formula & space group & theory & mean density of states in a window of roughly ±0.2 eV centred on E$_{F}$ [states/eV per atom] & mean carrier speed at the Fermi energy [10⁵ m/s] & Drude plasma energy ħω_p averaged over directions [eV] & ρ × λ (directional average) [10⁻¹⁶ Ω m²] \\
\hline
VTiSi$_{2}$ & Immm, orthorhombic & r²SCAN & 0.559 & 4.578 & 5.288 & 9.806 \\